{"formula": "zinc-blende GaP", "sg": "F-43m", "case": "Re on Ga's site, charge 0, atom: Ga with 4 P at 2.36 to 2.38 Å, 3.9 Å from the defect", "xc": "r²SCAN ΔSCF", "remark": "such values missed their lab check, which had only other elements; one k-point can split like atoms by about 0.3 eV", "core-level Ga 2p binding-energy shift (relative to the perfect crystal) [eV]": -0.12, "initial-state part of the Ga 2p shift (relative to the perfect crystal) [eV]": -0.04, "final-state (screening) part of the Ga 2p shift (relative to the perfect crystal) [eV]": -0.08}
{"formula": "diamond-cubic Ge", "sg": "Fd-3m", "case": "Bi on Ge's site next to Ga on Ge's site, at the measured lattice, charge 0, atom: Ga with 3 Ge at 2.40 Å and 1 Bi at 2.68 Å, part of the defect", "xc": "HSE06 ΔSCF on r²SCAN geometries", "remark": "such values missed their lab check, which had only other elements; one k-point can split like atoms by about 0.3 eV", "core-level Ga 2p binding-energy shift (relative to Ga on Ge's site at charge -1) [eV]": 0.47}
{"formula": "amorphous InGaZnO_x (In/Ga/Zn molar ratio 1/3/2)", "case": "Ga atom (with a share of the trapped electrons; neighbours O at 1.95, 1.95 and 1.98 Å; nearest metal Zn at 2.56 Å; 1.46 Å from the defect) at an O vacancy with one H 2.6 Å away (charge -1; as H on metal; the missing O was bonded to 1 Ga and 3 Zn; the metals nearest to the vacant site are Ga at 1.5 Å, Zn at 1.7 Å, Zn at 1.8 Å, Zn at 3.0 Å and Ga at 3.3 Å)", "xc": "LAK ΔSCF on r²SCAN geometries", "remark": "not checked against measurements; a learned potential made the glass; metals trap two of the electrons, and in HSE06 such forms are almost never as stable as charge +1; without the cell's charged background, about 0.2 eV higher per unit of positive charge", "core-level Ga 2p binding-energy shift (relative to its element's mean in the defect-free film) [eV]": -0.29}
{"formula": "amorphous InGaZnO_x (In/Ga/Zn molar ratio 2/3/1)", "case": "Ga atom (neighbours O at 1.84, 1.85, 2.06 and 2.09 Å; H at 1.60 Å; nearest metal Zn at 2.98 Å; 1.6 Å from the defect) at an O vacancy holding one H (charge -1; as H on metal; the missing O was bonded to 3 In and 1 Ga; nearest metals Ga at 2.0 Å, In at 2.3 Å, In at 2.3 Å, In at 2.4 Å and Ga at 2.8 Å)", "xc": "HSE06 ΔSCF on r²SCAN geometries", "remark": "not checked against measurements; a learned potential made the glass; it may ionize in a larger cell; metals trap two of the electrons, and in HSE06 such forms are almost never as stable as charge +1; includes a lasting rearrangement of the glass; without the cell's charged background, about 0.2 eV higher per unit of positive charge", "core-level Ga 2p binding-energy shift (relative to its element's mean in the defect-free film) [eV]": -0.49}
{"formula": "amorphous gallium zinc oxide with an atomic Ga:Zn ratio of 5:1", "case": "Ga atom (neighbours O at 1.84, 1.84, 1.87 and 1.87 Å; nearest metal Ga at 2.92 Å; 2.0 Å from the defect) at an O vacancy (charge +2; the missing O was bonded to 3 Ga; nearest metals Ga at 1.8 Å, Ga at 2.0 Å, Ga at 2.4 Å, Ga at 3.2 Å and Ga at 3.2 Å)", "xc": "LAK ΔSCF on r²SCAN geometries", "remark": "not checked against measurements; a learned potential made the glass; without the cell's charged background, about 0.2 eV higher per unit of positive charge", "core-level Ga 2p binding-energy shift (relative to its element's mean in the defect-free film) [eV]": 0.48}
{"formula": "amorphous gallium zinc oxide with an atomic Ga:Zn ratio of 1:1", "case": "Ga atom (neighbours O at 1.81, 1.82 and 1.88 Å; H at 1.66 Å; nearest metal Zn at 2.93 Å; 1.66 Å from the defect) at an O vacancy holding two H (charge +2; as one H on metal and a hydroxyl; the missing O was bonded to 2 Ga and 1 Zn; nearest metals Zn at 1.7 Å, Ga at 1.8 Å, Ga at 3.0 Å, Ga at 3.1 Å and Ga at 3.6 Å)", "xc": "HSE06 ΔSCF on r²SCAN geometries", "remark": "not checked against measurements; a learned potential made the glass; includes a lasting rearrangement of the glass; without the cell's charged background, about 0.2 eV higher per unit of positive charge", "core-level Ga 2p binding-energy shift (relative to its element's mean in the defect-free film) [eV]": 0.48}
{"formula": "amorphous gallium zinc oxide with an atomic Ga:Zn ratio of 2:1", "case": "Ga atom (neighbours O at 1.87, 1.91, 1.98 and 2.00 Å; H at 1.68 Å; nearest metal Ga at 2.88 Å; 1.68 Å from the defect) at an O vacancy holding one H (charge +1; as H on metal; the missing O was bonded to 2 Ga and 1 Zn; nearest metals Ga at 1.7 Å, Zn at 1.8 Å, Ga at 3.0 Å, Zn at 3.3 Å and Ga at 3.5 Å)", "xc": "LAK ΔSCF on r²SCAN geometries", "remark": "not checked against measurements; a learned potential made the glass; without the cell's charged background, about 0.2 eV higher per unit of positive charge", "core-level Ga 2p binding-energy shift (relative to its element's mean in the defect-free film) [eV]": 0.12}
{"formula": "amorphous In-Ga oxide (In:Ga = 1:5)", "case": "Ga atom (neighbours O at 1.79, 1.80, 1.85 and 1.95 Å; nearest metal Ga at 2.73 Å; 2.97 Å from the defect) at interstitial H (charge +1; as a hydroxyl; nearest metals Ga at 2.4 Å, In at 2.6 Å, Ga at 2.7 Å, Ga at 2.9 Å and Ga at 3.0 Å)", "xc": "HSE06 ΔSCF on r²SCAN geometries", "remark": "not checked against measurements; a learned potential made the glass; without the cell's charged background, about 0.2 eV higher per unit of positive charge", "core-level Ga 2p binding-energy shift (relative to its element's mean in the defect-free film) [eV]": 0.02}
{"formula": "wurtzite gallium mononitride", "case": "Pb at the Ga position (Pb_Ga), charge -1, atom: Ga with 4 N at 1.89 to 1.97 Å, 3.3 Å from the defect", "xc": "r²SCAN ΔSCF", "remark": "such values missed their lab check, which had only other elements", "core-level Ga 2p binding-energy shift (relative to the perfect crystal) [eV]": -0.50, "initial-state part of the Ga 2p shift (relative to the perfect crystal) [eV]": -0.45, "final-state (screening) part of the Ga 2p shift (relative to the perfect crystal) [eV]": -0.05}
{"formula": "amorphous-phase Ga2O3", "case": "Ga atom (neighbours O at 1.88, 1.93, 1.97, 2.02 and 2.24 Å; nearest metal Ga at 2.70 Å; 3.68 Å from the defect) at an O vacancy (charge +2; the missing O was bonded to 3 Ga; nearest metals Ga at 1.7 Å, Ga at 2.0 Å, Ga at 2.8 Å, Ga at 3.3 Å and Ga at 3.3 Å)", "xc": "HSE06 ΔSCF on r²SCAN geometries", "remark": "not checked against measurements; a learned potential made the glass; includes a lasting rearrangement of the glass; without the cell's charged background, about 0.2 eV higher per unit of positive charge", "core-level Ga 2p binding-energy shift (relative to its element's mean in the defect-free film) [eV]": 0.73}
{"formula": "amorphous InGaZnO_x (In/Ga/Zn molar ratio 1/1/2)", "case": "Ga atom (with a share of the trapped electrons; neighbours O at 1.86, 1.87 and 1.95 Å; nearest metal In at 2.58 Å; 2.98 Å from the defect) at interstitial H (charge -1; as a hydroxyl; nearest metals Zn at 2.5 Å, Ga at 2.5 Å, Zn at 2.6 Å, Ga at 2.7 Å and Zn at 2.8 Å)", "xc": "r²SCAN ΔSCF", "remark": "not checked against measurements; a learned potential made the glass; metals trap two of the electrons, and in HSE06 such forms are almost never as stable as charge +1; includes a lasting rearrangement of the glass; without the cell's charged background, about 0.2 eV higher per unit of positive charge", "core-level Ga 2p binding-energy shift (relative to its element's mean in the defect-free film) [eV]": -0.50}
{"formula": "amorphous In-Ga oxide (In:Ga = 1:1)", "case": "Ga atom (with a share of the trapped electrons; neighbours O at 1.89, 1.89, 2.02 and 2.16 Å; nearest metal In at 2.72 Å; 1.71 Å from the defect) at an O vacancy holding one H (charge -1; as H on metal; the missing O was bonded to 1 In and 3 Ga; nearest metals In at 1.5 Å, Ga at 1.7 Å, Ga at 2.1 Å, Ga at 2.7 Å and Ga at 3.0 Å)", "xc": "LAK ΔSCF on r²SCAN geometries", "remark": "not checked against measurements; a learned potential made the glass; metals trap two of the electrons, and in HSE06 such forms are almost never as stable as charge +1; includes a lasting rearrangement of the glass; without the cell's charged background, about 0.2 eV higher per unit of positive charge", "core-level Ga 2p binding-energy shift (relative to its element's mean in the defect-free film) [eV]": -0.51}
{"formula": "amorphous InGaZnO_x (In/Ga/Zn molar ratio 1/4/1)", "case": "metal atom (of those within 4 Å) whose 1s level changes most at an O vacancy (charge +2)", "xc": "HSE06 ΔSCF on r²SCAN geometries", "remark": "not checked against measurements; a learned potential made the glass; without the cell's charged background, about 0.2 eV higher per unit of positive charge; most sites include a lasting rearrangement of the glass", "core-level Ga 2p binding-energy shift (relative to its element's mean in the defect-free film, mean over 21 sites where that is Ga) [eV]": 0.43, "core-level Ga 2p binding-energy shift (relative to its element's mean in the defect-free film, lowest of 21 sites where that is Ga) [eV]": -0.69, "core-level Ga 2p binding-energy shift (relative to its element's mean in the defect-free film, highest of 21 sites where that is Ga) [eV]": 1.49, "core-level Ga 2p binding-energy shift (relative to its element's mean in the defect-free film, mean over the 16 sites where it's bonded to 4 O) [eV]": 0.43, "core-level Ga 2p binding-energy shift (relative to its element's mean in the defect-free film, mean over the 4 sites where it's bonded to 5 O) [eV]": 0.14, "core-level Zn 2p binding-energy shift (relative to its element's mean in the defect-free film, mean over 8 sites where that is Zn) [eV]": 0.48}
{"formula": "zinc-blende GaAs", "sg": "F-43m", "case": "S on As's site next to Si on As's site, charge 0, atom: Ga with 1 Si at 2.37 Å, 2 As at 2.46 Å and 1 S at 2.54 Å, 2.4 Å from the defect", "xc": "PBEsol ΔSCF on r²SCAN geometries", "remark": "such values missed their lab check, which had only other elements; one k-point can split like atoms by about 0.3 eV", "core-level Ga 2p binding-energy shift (relative to the perfect crystal) [eV]": 0.01}
{"formula": "Al2O3 on GaN(0001)", "case": "Ga atom (bonded to 3 N at 1.93 to 1.97 Å; 1.9 Å from the defect's centre; 1.7 Å into the GaN from the interface at the N face (000-1) of GaN) at an N vacancy (charge +1; 0.9 Å into the GaN from the interface at the N face (000-1) of GaN) in a stack", "xc": "r²SCAN ΔSCF on HSE06 geometries", "remark": "atoms' shifts narrowly missed their lab check; one small model of the interface; the glass has partly ordered", "core-level Ga 2p binding-energy shift (relative to the same atom without the defect) [eV]": 0.42}
{"formula": "amorphous InGaZnO4 with an amorphous Al2O3 overlayer", "case": "Ga atom (bonded to 4 O at 1.82 to 1.92 Å; 2.3 Å from the defect's centre; 1.2 Å into the amorphous InGaZnO4 from the interface) at an O vacancy with added H and F (charge +2; 0.6 Å into the amorphous InGaZnO4 from the interface) in a stack", "xc": "PBEsol ΔSCF on HSE06 geometries", "remark": "atoms' shifts narrowly missed their lab check; one small model of the interface; includes a wider rearrangement of the stack; an unsure alignment", "core-level Ga 2p binding-energy shift (relative to the same atom without the defect) [eV]": 0.49, "initial-state part of the Ga 2p shift (relative to the same atom without the defect) [eV]": 0.54, "final-state (screening) part of the Ga 2p shift (relative to the same atom without the defect) [eV]": -0.05}
{"formula": "amorphous InGaZnO_x (In/Ga/Zn molar ratio 3/1/1)", "case": "metal atom (of those within 4 Å) whose 1s level changes most at interstitial H (charge +1)", "xc": "LAK ΔSCF on r²SCAN geometries", "remark": "not checked against measurements; a learned potential made the glass; without the cell's charged background, about 0.2 eV higher per unit of positive charge", "core-level Ga 2p binding-energy shift (relative to its element's mean in the defect-free film, mean over 4 sites where that is Ga) [eV]": 0.16, "core-level Ga 2p binding-energy shift (relative to its element's mean in the defect-free film, lowest of 4 sites where that is Ga) [eV]": 0.02, "core-level Ga 2p binding-energy shift (relative to its element's mean in the defect-free film, highest of 4 sites where that is Ga) [eV]": 0.28}
{"formula": "amorphous In3GaZn2O8 with an amorphous Al2O3 overlayer", "case": "Ga atom (bonded to 3 O at 1.83 to 1.90 Å and 1 N at 1.91 Å; bonded to the added N; 0.4 Å into the amorphous In3GaZn2O8 from the interface) at an O vacancy with added NH (charge 0; 1.1 Å into the amorphous In3GaZn2O8 from the interface) in a stack", "xc": "HSE06 ΔSCF", "remark": "atoms' shifts narrowly missed their lab check; one small model of the interface", "core-level Ga 2p binding-energy shift (relative to the same atom without the defect) [eV]": -0.27}
{"formula": "amorphous indium gallium oxide with an atomic In:Ga ratio of 2:1", "case": "Ga atom (neighbours O at 1.82, 1.82, 1.85 and 1.95 Å; nearest metal In at 3.04 Å; 3.04 Å from the defect) at interstitial H (charge +1; as a hydroxyl; nearest metals In at 2.5 Å, In at 2.5 Å, In at 2.6 Å, In at 2.9 Å and Ga at 3.0 Å)", "xc": "r²SCAN ΔSCF", "remark": "not checked against measurements; a learned potential made the glass; without the cell's charged background, about 0.2 eV higher per unit of positive charge", "core-level Ga 2p binding-energy shift (relative to its element's mean in the defect-free film) [eV]": -0.30}
{"formula": "Si3N4/Al0.25Ga0.75N (polar faces)", "case": "Ga atom (bonded to 3 N at 1.94 to 1.98 Å; 1.9 Å from the defect's centre; 4.0 Å into the Al0.25Ga0.75N from the interface at the N face (000-1) of Al0.25Ga0.75N) at an N vacancy (charge +1; 3.3 Å into the Al0.25Ga0.75N from the interface at the N face (000-1) of Al0.25Ga0.75N) in a stack", "xc": "PBEsol ΔSCF on HSE06 geometries", "remark": "atoms' shifts narrowly missed their lab check; one small model of the interface", "core-level Ga 2p binding-energy shift (relative to the same atom without the defect) [eV]": 0.37, "initial-state part of the Ga 2p shift (relative to the same atom without the defect) [eV]": 0.81, "final-state (screening) part of the Ga 2p shift (relative to the same atom without the defect) [eV]": -0.44}
{"formula": "Al2O3 on As-terminated In0.5Ga0.5As(001)", "case": "Ga atom (bonded to 3 As at 2.41 to 2.45 Å; 3.5 Å from the defect's centre; 2.9 Å into the In0.5Ga0.5As from the interface) at an As dangling bond (backed by one As, one Ga and one In) with O in place of the As (charge 0; 1.5 Å into the In0.5Ga0.5As from the interface) in a stack", "xc": "HSE06 ΔSCF", "remark": "atoms' shifts narrowly missed their lab check; one small model of the interface; the alloy is an ordered stand-in", "core-level Ga 2p binding-energy shift (relative to the mean line inside the In0.5Ga0.5As without the defect) [eV]": 0.37}
{"formula": "amorphous InGaZnO_x (In/Ga/Zn molar ratio 1/3/6)", "case": "Ga atom (neighbours O at 1.83, 1.85, 1.88 and 2.00 Å; nearest metal Zn at 3.10 Å; 2.0 Å from the defect) at an O vacancy (charge +2; the missing O was bonded to 1 Ga and 3 Zn; nearest metals Ga at 2.0 Å, Zn at 2.1 Å, Zn at 2.7 Å, Zn at 2.8 Å and Ga at 3.4 Å)", "xc": "r²SCAN ΔSCF", "remark": "not checked against measurements; a learned potential made the glass; without the cell's charged background, about 0.2 eV higher per unit of positive charge", "core-level Ga 2p binding-energy shift (relative to its element's mean in the defect-free film) [eV]": 0.64}
{"formula": "amorphous InGaZnO_x (In/Ga/Zn molar ratio 3/2/1)", "case": "Ga atom (neighbours O at 1.81, 1.83, 1.87 and 1.99 Å; nearest metal In at 3.04 Å), defect-free, quenched sample 3", "xc": "r²SCAN ΔSCF", "remark": "not checked against measurements; a learned potential made the glass", "core-level Ga 2p binding-energy shift (relative to its element's mean in the defect-free film) [eV]": 0.30}
{"formula": "fully strained Al0.25Ga0.75N epilayer on GaN(0001)", "case": "Ga atom (bonded to 3 N at 1.95 to 2.00 Å; 1.9 Å from the defect's centre; 3.5 Å into the GaN from the interface at the Ga face (0001) of GaN) at an N vacancy (charge 0; spin moment 1 μB; 4.2 Å into the GaN from the interface at the Ga face (0001) of GaN) in a stack", "xc": "PBEsol ΔSCF on HSE06 geometries", "remark": "atoms' shifts narrowly missed their lab check; one small model of the interface; the alloy is an ordered stand-in; the mean of any spin-split line", "core-level Ga 2p binding-energy shift (relative to the same atom without the defect) [eV]": -0.23}